Simulation summary

When a sheet of 4H-AgI (P63mc) (1 layer) is calculated with optPBE-vdW, the ionization potential is 5.9 eV.